Calculated properties

r2SCAN+rVV10 run on Cs2Pd3S4 [Fmmm] finished: rms atomic displacement of cesium per Cartesian direction at 298 K = 0.145 Å, rms atomic displacement of palladium per Cartesian direction at 298 K = 0.113 Å, rms atomic displacement of sulfur per Cartesian direction at 298 K = 0.122 Å